First-principles data

When polar o-HfO<sub>2</sub> with 6.25% of the cations replaced by Y and 1.56% of the O sites left vacant as compensation ((001) film, 0% biaxial strain, one Hf<sub>30</sub>Y<sub>2</sub>O<sub>63</sub> SQS) is calculated with r²SCAN+rVV10, the V/N<sub>cation</sub> is 33.49 Å^3, the mean polar off-site displacement of the anion sublattice from fluorite is 0.272 Å and the average biaxial film stress σ<sub>f</sub> (compressive negative) is 0.1 GPa.